DFT results

crystal  symmetry  case  method  Δr(N, nearest ideal Ir site) [Å]
IrAl  Pm-3m  N at a vacancy of Ir near Ir on Al's site  r²SCAN  1.23